Computed values

A (0 0 1)-oriented surface of orthorhombic CaI2 (calcium iodide) (Pnnm, No. 58) (slab thickness = 4.5 Å) was studied in LDA, where its surface formation energy equals 0.3 J/m2.
Within PBE, the orthorhombic PtPdSi2(0 1 0) surface (Pmc21, No. 26) (slab thickness = 12.2 Å) is found to have a work function of 4.8 eV.
the monoclinic Sc2InAlN4(0 1 0) surface (C2/m, No. 12) (slab thickness = 4.8 Å) was studied in PBE, where its ionization potential (IP) equals 3.8 eV.
The (100) surface of epsilon-Cu3Sb (Pmmn) (8.6 Å film) was studied in PBE, where its N(E) within ~0.2 eV of EF equals 0.262 states/eV per atom.
tetragonal TiAuCu2 (P4/mmm, No. 123) was studied in PBE, where its N(E) within ~0.2 eV of EF equals 0.786 states/eV per atom, its ⟨vF⟩ equals 2.617 10⁵ m/s, its spin polarization around the Fermi energy equals 24.85 % and its maximum spin magnetic moment on a single atom equals 0.323 Bohr magnetons.
Within LDA, a (0 0 1)-oriented surface of monoclinic BiS2 (bismuth disulfide) (C2/m, No. 12) (slab thickness = 22.0 Å) is found to have an electron affinity of 4.0 eV.
The (10-10) surface of BaTaS3 (P63/mmc) (5.9 Å film) was studied in PBEsol (remark: doubtful), where its N(E) within ~0.2 eV of EF equals 0.337 states/eV per atom.
Within r²SCAN, Ge substituting for Ga in InGaZnO4 (R3m) (1 in 4) (remark: doubtful: it includes the strain energy of another functional's geometry) is found to have a substitutional energy of 2.1 eV.
monoclinic SnGeSiN4 (P21/m, No. 11) was studied in HSE06+D3(BJ), where its calculated minimum direct band gap equals 3.215 eV.
Within LDA, gahnite (zinc aluminate) is found to have a cell parameter a of 8.025 Å. Measurements on it find a = 8.086 Å (spinel, X-ray diffraction).
AgCuAl6 (P4/mmm) was studied in LDA, where its cell parameter a equals 5.569 Å and its c-axis length equals 3.931 Å.
N-site C in hexagonal MoN (molybdenum mononitride) (P63/mmc, No. 194) (substituted fraction x = 1/16) was studied in SevenNet-0 (machine-learned potential), where its substitutional energy equals 0.4 eV.
Within PBE, monoclinic Si6C5Ge (Cm, No. 8) is found to have a N(E) within ~0.4 eV of EF of 0.102 states/eV per atom.
the L11 NiCu(10-10) surface (slab thickness = 5.7 Å) was studied in optB88-vdW (remark: doubtful: it includes the strain energy of another functional's geometry), where its surface formation energy equals 2.4 J/m2.
Within LDA, a (11-20)-oriented surface of rhombohedral ScAlO3 (scandium aluminate) (R3c, No. 161) (slab thickness = 7.6 Å) is found to have an electron affinity of 3.3 eV.
Within PBE, cubic Sn2FeTaO6 (Fm-3m, No. 225) (remark: not the ground state; doubtful: so small a gap may close between the k-points) is found to have a calculated band gap Eg of 0.1 eV.